Formula; Space group; Case; Functional; Remark; Em (3D) [eV]; Formation energy of the highest transition state for Fe migration, referenced to bulk Fe [eV]
titanium disilicide (TiSi2); Fddd; interstitial iron diffusion, axes labelled in order of increasing length, a to c; PBEsol on r2SCAN geometries; not checked against measurements; 1.60; 2.90